Calculated properties

With DFT-LDA, we obtain for cubic MgSc3C (Pm-3m) a theoretical band gap of 0.00 eV.
Calculations on PtGaAgZn (P4mm) with HSE03+SOC yield a theoretical band gap of 0.00 eV.
Calculations on orthorhombic CuNiO2 (Pmmm) with PBEsol+SOC yield a theoretical band gap of 0.00 eV. When CuNiO2 (phase not stated) is measured, the band gap is 2.4 eV (sol-gel film on p-Si).
With HISS, we obtain for orthorhombic Al3BAs2P2 (Fmm2) a theoretical band gap of 1.90 eV.